First-principles data

PBEsol gives SiTiC (Cmmm) a lowest ω_opt(Γ) (< 0 if imaginary) of -216.2 cm-1.
GW (G0W0@PBE) gives antifluorite Rb2S (Fm-3m) a calculated band gap of 3.65 eV.
r2SCAN gives AgAuI2 (I4/mcm) a calculated band gap of 0.00 eV.
LAK predicts that hcp Re (P6_3/mmc) (at p = 6 GPa) has a D(E) averaged from about 0.2 eV below to about 0.2 eV above E_F of 0.752 states/eV per atom and a mean Fermi velocity ⟨v_F⟩ of 5.770 10⁵ m/s.